First-principles data

Q: What does scalar-relativistic PBE0 give for the C + Rh system (two neutral atoms in free space) (lowest electronic state found, head-on collision, by centre-of-mass energy) (remark: not checked against measurements)?
A: The distance of closest approach (at 1 eV) is 1.224 Å, the distance of closest approach (at 3 eV) is 1.189 Å, the distance of closest approach (at 10 eV) is 1.104 Å, the distance of closest approach (at 30 eV) is 0.973 Å, the distance of closest approach (at 100 eV) is 0.791 Å and the distance of closest approach (at 300 eV) is 0.609 Å.

Task: estimate the harmonic transition-state theory on rev-vdW-DF2 result for the reaction Mo(CH2CHCH2)Cp(CO)2* + O* → Mo(CH2CHCH)Cp(CO)2* + OH* on Mo(110) (remark: this method missed its lab check on barriers).
Answer: log10 of the forward rate constant in s⁻¹ (200 °C, per site at unit coverages) -3.8, log10 of the forward rate constant in s⁻¹ (300 °C, per site at unit coverages) -0.8, log10 of the forward rate constant in s⁻¹ (400 °C, per site at unit coverages) 1.2 and log10 of the backward rate constant in s⁻¹ (300 °C, per site at unit coverages) -1.1

Task: estimate the PBEsol result for the solute In on the (0001) surface of Ru in P63/mmc (unreconstructed, with the B step (close-packed, with a triangular microfacet), on the vicinal (01-19) surface with terraces 10.5 Å wide on average, between A and B steps in turn, one In per 8.1 Å of step, relative to In in place of a top-layer Ru atom in the terrace's middle) (remark: not checked against measurements).
Answer: site energy (in place of a step-edge Ru atom) -0.26 eV, site energy (in place of a top-layer Ru atom at the step's foot) 1.63 eV, site energy (attached to the step as an adatom, with the extra Ru atom at the bulk's energy) 0.06 eV and site energy (as an adatom on the terrace, with the extra Ru atom at the bulk's energy) 0.74 eV

Q: What does transition-state theory on optB88-vdW//r²SCAN+rVV10 give for the reaction [C5H7O2]* + MoCl5 → Cl* + [C5H7O2]MoCl4* at a full inhibitor layer of acetylacetone (enol) (bound by Hacac + OH* → C5H7O2* + H2O; 2.0 per nm²) on a-TiO2 with a surface OH coverage of 4.1 per nm² (1.46 nm² cell, gas at 10 Pa) (remark: not checked against measurements; from a constrained structure, not a true saddle; one patch of a glass that a learned potential made; the constraint may raise the top; with estimated vibrations)?
A: The log10 of the rate constant of the reaction from the adsorbed state in s⁻¹ (400 °C) is 9.6.

Q: What does PBEsol give for the (431) twin boundary in β-Sn (remark: not checked against measurements; a lower structure may exist; the work of separation may be too high)?
A: The work of separation is 1.04 J/m².

Q: What does ωB97M-V/SMD//B3LYP-D4 give for the aqueous cleavage of the Si-O bond of Si(C2H5)(OH)2-OSiH3 (a cluster model of a low-k film or a silane's monolayer) by F⁻ (3 further explicit waters, etchant at 1 mol/L, associative path) (remark: this method missed its lab check)?
A: The gas-phase electronic part of the Gibbs energy barrier at 25 °C is -83.9 kJ/mol, the continuum solvation part of the Gibbs energy barrier at 25 °C is 68.6 kJ/mol, the zero-point part of the Gibbs energy barrier at 25 °C is 17.6 kJ/mol, the thermal enthalpy part of the Gibbs energy barrier at 25 °C is -6.7 kJ/mol and the entropic (-TΔS) part of the Gibbs energy barrier at 25 °C is 72.1 kJ/mol.

Measurements on Co (phase not stated) find a work function of 5 eV (typical literature value).
Q: What does r²SCAN+rVV10 on rescaled PBEsol geometries give for cobalt metal (11-26) in P63/mmc, no. 194 (unreconstructed, vicinal to (0001)) (remark: not checked against measurements)?
A: The work function is 4.43 eV.

Task: estimate the r²SCAN-D4//ωB97X-D3(BJ) result for the gas-phase reaction HCl + SiH3OSiOSiH3 → SiHCl(OSiH3)2 (second reactant: a molecular model of a twofold Si, which is a silylene; surface modeled: silica) (remark: not checked against measurements).
Answer: activation enthalpy at 298 K (from separated reactants, singlet path) 10.4 kJ/mol

Q: What does PBE0-D3(BJ)//ωB97X-D3(BJ) give for the gas-phase DI channel e⁻ + CF3CF=CHF → 2e⁻ + CF3CCHF + F⁺ (parent molecule: (Z)-1,2,3,3,3-pentafluoropropene)?
A: The thermochemical threshold energy at 0 K is 22.55 eV.

Task: estimate the B2GP-PLYP-D3(BJ)//ωB97X-D3(BJ) result for the electron-capture-induced dissociation of vapor-phase Ga(PH3) into PH3 and Ga⁻ (remark: not checked against measurements; an atom's spin-orbit lowering may be too small).
Answer: thermochemical threshold energy at 0 K 0.08 eV

Task: estimate the transition-state theory on r²SCAN+rVV10 result for the reaction [C5H7O2]* + Ru(tmm)(CO)3 → [C5H7O2]Ru(tmm)(CO)2* + CO (Ru(tmm)(CO)3 = tricarbonyl(trimethylenemethane)ruthenium) at a full inhibitor layer of acetylacetone (enol) (bound by Hacac → C5H7O2* + ½ H2; 3.4 per nm²) on bare TiN(100) slab (1.78 nm² cell, gas at 10 Pa) (remark: not checked against measurements; from a constrained structure, not a true saddle; its electronic state is in doubt; with estimated vibrations).
Answer: log10 of the prefactor of the reaction from the adsorbed state in s⁻¹ (250 °C) 11.3 and log10 of the rate constant of the reaction from the adsorbed state in s⁻¹ (250 °C) -37.5

Q: What does r²SCAN ΔSCF give for an In atom (neighbours O at 2.17, 2.20, 2.23, 2.27, 2.30 and 2.39 Å; H at 1.97 Å; nearest metal In at 3.28 Å; 1.97 Å from the defect) at an O vacancy holding two H (charge 0; as two H on metals; the missing O was bonded to 3 In; nearest metals In at 1.9 Å, In at 2.1 Å, In at 2.1 Å, In at 3.7 Å and In at 3.7 Å) in amorphous InGaO_x (In/Ga = 3/1) (remark: not checked against measurements; a learned potential made the glass)?
A: The core-level In 3d binding-energy shift (relative to its element's mean in the defect-free film) is 0.17 eV.

Task: estimate the ωB97M-V//r²SCAN+rVV10 result for the reaction AsH2C(CH3)3(g) → AsHC(CH3)3* + H* (dissociative adsorption; AsHC(CH3)3 goes to the Al atom and H to the As atom) at two bonded surface atoms (bare Al and bare As) on clean AlAs(110) (1.36 nm² cell) (remark: r2SCAN+rVV10 missed its lab check on barriers).
Answer: activation barrier (from the adsorbed state) 1.56 eV, transition-state energy (relative to the separated reactants) 0.35 eV and reverse barrier 1.21 eV

Task: estimate the rev-vdW-DF2 result for SiN(C(CH3)(NCH3))(CH3) adsorbed on a silicon-terminated NiSi2(111) slab.
Answer: shortest bond from adsorbate N to surface Si 1.89 Å, shortest bond from adsorbate Si to surface Ni 2.31 Å, shortest bond from adsorbate Si to surface Si 2.34 Å, longest C-N bond length within the adsorbate 1.48 Å, C-C bond length within the adsorbate 1.51 Å and N-Si bond length within the adsorbate 1.82 Å

Q: What does LAK on r²SCAN geometries give for an O atom (bonded to 2 Ga and 2 Zn; 3.30 Å from the defect) at interstitial H (charge +1; as a hydroxyl; nearest metals Zn at 2.4 Å, Ga at 2.5 Å, Zn at 2.6 Å, Zn at 2.8 Å and Zn at 2.9 Å) in In-Ga-Zn oxide (amorphous, 1:3:6 metal atomic ratio) (remark: such values missed their lab check; a learned potential made the glass)?
A: The quadrupole coupling C_Q of ¹⁷O is 3.31 MHz.

Task: estimate the scalar-relativistic r²SCAN result for the Sc + Cu system (two neutral atoms in free space) (lowest electronic state found, head-on collision, by centre-of-mass energy) (remark: not checked against measurements).
Answer: distance of closest approach (at 1 eV) 1.729 Å, distance of closest approach (at 3 eV) 1.605 Å, distance of closest approach (at 10 eV) 1.393 Å, distance of closest approach (at 30 eV) 1.177 Å, distance of closest approach (at 100 eV) 0.928 Å and distance of closest approach (at 300 eV) 0.708 Å

Task: estimate the r²SCAN+rVV10 result for W(NtBu)2(NMe2)2 adsorbed on α-cristobalite SiO2(101) with 4.9 Si-CH3 per nm² (coverage 0.61 per nm², intact).
Answer: net Bader charge on the adsorbate 0.01 e and vacuum level shift on adsorption -0.02 eV

Task: estimate the a mean-field microkinetic model on optB88-vdW//rev-vdW-DF2 (worse than guessing on published processes) result for thermal ALD growth of Rh on the Rh(111) surface by alternating pulses of (η5-C5H4Et)Rh(CO)2 and H2O2 (doses: 10 Pa for 2 s then 100 Pa for 10 s, with 5 s purges) (remark: this model missed its lab check; the model has no sink for the precursor's carbon, so any that stays limits growth; unlimited, CVD-like growth from an endless supply of gas, with solid C favoured).
Answer: net Rh growth per cycle (400 °C) 92 atoms/nm²

Q: What does r²SCAN ΔSCF on r²SCAN+rVV10 geometries give for a surface O atom (bonded to H and 3 La; 0.3 Å below the surface's top heavy atom; one of 10 alike) of hydroxylated hexagonal La2O3(0001) (10.0 OH/nm²) (remark: its lab check passed, but had no case like this; one of several forms of this termination; the surface is metastable, as it has a lower form; the substrate's O line converged slowly; a little less sure, as it converged slowly)?
A: The core-level O 1s binding-energy shift (relative to the substrate's own line) is 2.58 eV and the final-state (screening) part of the O 1s shift (relative to the substrate's own line) is 1.48 eV.

Task: estimate the r²SCAN with HSE06 band edges result for a Cu dopant on a B site in zinc-blende boron monophosphide (in the growth that favours it most, with chemical potentials relative to the elements of -0.08 eV for Cu and -0.75 eV for B) (remark: not checked against measurements).
Answer: formation energy with Fermi level at valence band top (charge +1) 2.36 eV, formation energy with Fermi level at valence band top (charge 0) 2.80 eV and formation energy with Fermi level at valence band top (charge -2) 5.44 eV

Task: estimate the transition-state theory on optB88-vdW//r²SCAN+rVV10 result for bis(ethylcyclopentadienyl)ruthenium adsorbed on a full inhibitor layer of acetic acid (bound by AcOH + OH* → C2H3O2* + H2O; 5.4 per nm²), less one molecule per cell, on a-Al2O3 with a surface OH coverage of 7.2 per nm² (1.11 nm² cell) (remark: not checked against measurements; one patch of a glass that a learned potential made; the reference layer relaxed to a lower form; the slab has a lower form; with estimated vibrations).
Answer: Arrhenius activation energy of molecular desorption (250 °C) 1.05 eV, log10 of the rate constant of molecular desorption in s⁻¹ (150 °C) 5.7, log10 of the rate constant of molecular desorption in s⁻¹ (250 °C) 8.1 and log10 of the rate constant of molecular desorption in s⁻¹ (350 °C) 9.7

Task: estimate the r²SCAN molecular dynamics result for the aluminum recoil atom in aluminium nitride in P63mc, no. 186 (wurtzite structure, bonded to 4 N, 192-atom cell at 0 K, kicked about 3° off the line of one of its bonds, towards that neighbour, 3° from pointing at a bonded neighbour, 108° from the c axis, on a line that passes 0.1 Å from the N atom 1.9 Å ahead, one trajectory after a recoil of 20.6 eV).
Answer: kinetic energy of the struck atom (at 3.78 fs) 16.66 eV, kinetic energy of the struck atom (at 4.81 fs) 13.63 eV, kinetic energy of the struck atom (at 7.3 fs) 5.29 eV, kinetic energy of the struck atom (at 11.38 fs) 0.59 eV, kinetic energy of the struck atom (at 15.92 fs) 0.06 eV and kinetic energy of the struck atom (at 23.72 fs) 0.41 eV

Task: estimate the CCSD(T)//ωB97X-D3(BJ) result for the gas-phase ion-pair formation e⁻ + Ga(SH) → Ga⁺ + SH⁻ + e⁻ (remark: not checked against measurements).
Answer: thermochemical threshold energy at 0 K 7.26 eV

Q: What does rev-vdW-DF2 give for EtCp/Ir(111) (1.61 nm² cell) (remark: not checked against measurements)?
A: The mean formation energy per adsorbate (0.6 per nm², against CH4(g) and H2(g)) is 4.59 eV, the mean formation energy per adsorbate (1.2 per nm², against CH4(g) and H2(g)) is 4.70 eV, the mean formation energy per adsorbate (1.9 per nm², against CH4(g) and H2(g)) is 4.79 eV, the mean formation energy per adsorbate (2.5 per nm², against CH4(g) and H2(g)) is 4.87 eV and the mean formation energy per adsorbate (3.1 per nm², against CH4(g) and H2(g)) is 5.49 eV.

Q: What does HSE06-D3(BJ) on r²SCAN+rVV10 geometries give for a single B atom on freestanding pristine 1L h-BN (remark: r2SCAN+rVV10 missed the one such barrier measured; bonds of the sheet break open; changing places with one of the sheet's atoms may be far easier; partly strain, at r2SCAN+rVV10's lattice constant)?
A: The energy relative to the free atom (at the transition state for passing through) is 1.45 eV.

Task: estimate the CCSD(T)//ωB97X-D3(BJ) result for the gas-phase electron-impact dissociative ionization PtH + e⁻ → Pt⁺ + H + 2e⁻ (remark: not checked against measurements).
Answer: thermochemical threshold energy at 0 K 12.34 eV

Q: What does HSE06 on r²SCAN geometries give for a Ga atom (neighbours O at 1.84, 1.86 and 1.96 Å; H at 1.57 Å; nearest metal In at 2.76 Å; 1.57 Å from the defect) at interstitial H (charge -1; as H on metal; nearest metals Ga at 1.6 Å, Ga at 2.5 Å, In at 2.7 Å, Ga at 3.2 Å and Ga at 3.8 Å) in reduced-density amorphous InGaZnO4 (ρ = 5.24 g cm⁻³) (remark: such values missed their lab check; a learned potential made the glass; usually not the lowest form at this charge)?
A: The quadrupole coupling C_Q of ⁷¹Ga is 26.6 MHz and the field-gradient asymmetry η is 0.32.

Q: What does r2SCAN give for a Zn atom (bonded to 4 O; 3.94 Å from the defect) at interstitial H (charge +1; as a hydroxyl; nearest metals Zn at 2.5 Å, Zn at 2.6 Å, Zn at 2.6 Å, Zn at 2.7 Å and Zn at 2.7 Å) in amorphous InZnO_x (In/Zn = 1/1) (remark: not checked against measurements; a learned potential made the glass; the structure isn't a minimum in HSE06; includes a lasting rearrangement of the glass; without the cell's charged background, about 0.2 eV higher per unit of positive charge; with the core hole its sign may differ)?
A: The initial-state Zn 1s binding-energy shift (relative to its element's mean in the defect-free film) is -0.09 eV and the initial-state Zn 1s binding-energy shift (relative to the same atom without the defect) is -0.01 eV.

Q: What does scalar-relativistic ωB97M-V give for the Ag + I system (two neutral atoms in free space) (lowest electronic state found, relative to the separate atoms) (remark: not checked against measurements)?
A: The interaction energy (0.35 Å apart) is 9223.3 eV, the interaction energy (0.4 Å apart) is 6408.8 eV, the interaction energy (0.45 Å apart) is 4651.9 eV, the interaction energy (0.5 Å apart) is 3458.9 eV, the interaction energy (0.6 Å apart) is 1964.3 eV and the interaction energy (0.7 Å apart) is 1140.8 eV.

Q: What does HSE06 (partly with r²SCAN force constants) + T-matrix and Boltzmann transport give for the Au interstitial in 3C-carborundum (charge +1, no free-carrier scattering, 1e20 defects/cm³) (remark: the same calculation in r2SCAN missed its lab check on dopants that give free carriers; the defect's scattering is probably a little low; from a small supercell, whose images affect the defect strongly)?
A: The reduction of the lattice thermal conductivity at 300 K is 76 % and the added thermal resistivity at 300 K is 5.7 m K/kW.

Q: What does PBE0-D3(BJ) give for the gas-phase reaction Si(NMe2)3(acac) → Si(NMe2)2(acac) + NMe2 (acac: acetylacetonato) (remark: not checked against measurements)?
A: The bond dissociation enthalpy at 298 K is 184.9 kJ/mol and the reaction entropy at 298 K and 1 bar is 176 J/(mol K).

Q: What does ωB97M-V//ωB97X-D3(BJ) give for the gas-phase dissociation GaCl(OiPr)⁺ → GaCl + OiPr⁺ (rearranged) (remark: not checked against measurements; the ion is at best metastable)?
A: The dissociation energy at 0 K is -0.43 eV.